DFT results

compound; space group; functional; ⟨d⟩ from the Ge site to its 9 NNs [Å]
Rh₄TiHf₃Ge₄; No. 6; DFT (r2SCAN); 2.658